Q: What does r2SCAN+U give for monoclinic Mg2VO3 (C2/m)?
A: The largest atomic moment is 2.19 μB, the magnetisation is 0.00 T and the lead of parallel spins over the best other order is -202 meV per magnetic atom.

Task: estimate the r2SCAN result for hexagonal Lu2Co3Ru (P6_3/mmc).
Answer: largest atomic moment 1.72 μB, magnetisation 0.56 T, size of the spin polarisation at Fermi level 52 % and lead of parallel spins over the best other order 5 meV per magnetic atom

Task: estimate the r2SCAN+U result for rhombohedral MnSO3 (R-3).
Answer: largest atomic moment 4.26 μB, magnetisation 0.00 T and lead of parallel spins over the best other order -11 meV per magnetic atom

Task: estimate the r2SCAN result for monoclinic FeGaB (P2/c) (remark: the magnetic order is undecided).
Answer: largest atomic moment 2.10 μB, magnetisation 0.65 T, size of the spin polarisation at Fermi level 38 % and lead of parallel spins over the best other order 0.0 meV per magnetic atom

Q: What does r2SCAN give for triclinic V2ZnSi3 (P1)?
A: The largest atomic moment is 1.59 μB, the magnetisation is 0.00 T and the size of the spin polarisation at Fermi level is 6 %.

Q: What does r2SCAN+rVV10 give for tetragonal Ag4CoS3 (I4/mmm)?
A: The largest atomic moment is 1.24 μB, the magnetisation is 0.00 T, the size of the spin polarisation at Fermi level is 0.00 % and the lead of parallel spins over the best other order is -8 meV per magnetic atom.

Q: What does r2SCAN+rVV10 give for triclinic TiGeMoS4 (P-1)?
A: The largest atomic moment is 0.66 μB, the magnetisation is 0.00 T and the lead of parallel spins over the best other order is -28 meV per magnetic atom.

Task: estimate the r2SCAN+U result for Cr2Nb3O10 (P42/mnm) (remark: the magnetic order is undecided).
Answer: largest atomic moment 2.47 μB, magnetisation 0.49 T and lead of parallel spins over the best other order -1 meV per magnetic atom